At the r2SCAN+D3(BJ) level, a 2D slab of monoclinic Mo₂WS₅Te in Cm, #8 (2 monolayers) (remark: doubtful) shows an electron affinity of 3.73 eV.
According to HISS, trigonal NaCsPH(112̄0) in P3m1, #156 (10.2 Å thick) has an electron affinity of 1.61 eV.
According to r²SCAN, the (010) surface of CoPS in P21/c (13.4 Å film) has an electron affinity of 4.86 eV.
At the LDA level, the (010) surface of In3BiSe in P21/m (8.9 Å film) shows an electron affinity of 4.35 eV.
According to HSEsol, tetragonal AuAgCs₂Cl₂Br₄(1 0 0) in I4/mmm, #139 (11.3 Å thick) has an electron affinity of 5.02 eV.
According to HSE06, a (112̄0)-cut slab of InCdSbSe (approximately 9 Å thick, indexed in the unit cell of the ordered structure) has an electron affinity of 3.67 eV.
At the GGA-PBEsol level, hexagonal SrHSBr(112̄0) in P6₃mc, #186 (4.7 Å thick) shows an electron affinity of 2.67 eV.
At the HSE12s level, tetragonal perovskite cesium strontium chloride(1 0 0) (15.5 Å thick) shows an electron affinity of 1.84 eV.